Computed values

Ba2IrO4 (space group I4/mmm), +2% biaxial strain in the (001) plane by MS-B86bl → electronic density of states near the Fermi level (within about 0.2 eV) 0.603 states/eV per atom, strain-induced change in total energy 9.228 meV/atom, average in-plane stress (σxx + σyy)/2 (tensile > 0) 4.558 GPa
Ti-Sn compound Ti₂Sn (space group P6₃/mmc, hexagonal), +3% uniaxial strain along [11-20] by r2SCAN+rVV10 → electronic density of states near the Fermi level (within about 0.2 eV) 0.508 states/eV per atom, strain-induced change in total energy 9.111 meV/atom, longitudinal stress in uniaxial tension (+) or compression (−) 5.394 GPa